DFT results

[revTPSS] MnPt4Pd3 (space group I4/mmm, no. 139): formation energy from the elements = -0.20 eV atom⁻¹
[PET-OMat-S (machine-learned potential)] MoNi2Ag (space group P4/mmm, no. 123): formation energy from the elements = 0.09 eV atom⁻¹
[HSE] Cd3ZnS3Te (space group P3m1, no. 156), at 3 GPa: volumetric strain = -4.899 %
[TASK] Ba2Si3O8 (space group P21, no. 4), +1.5% biaxial strain in the (001) plane (remark: doubtful): directionally averaged hole effective mass (harmonic mean) = 6.489 m₀